Simulation summary

* substrate-free ZrO2 film 5 cation layers thick, cut parallel to the (101) plane of the tetragonal P42/nmc crystal, indices based on a 3.6 × 3.6 × 5.2 Å unit cell, F substituted for 4 O per 45 Å² on each face, 2 F per O removed: r2SCAN+rVV10 (remark: not checked against measurements; it may have no barrier to the lower form; only metastable) energy above the lowest structure found for this film 34 meV per cation, magnitude of the difference between its faces' vacuum levels 0.02 eV, change in ionisation energy from the bare film (from the bulk band edge, mean of both faces) 0.76 eV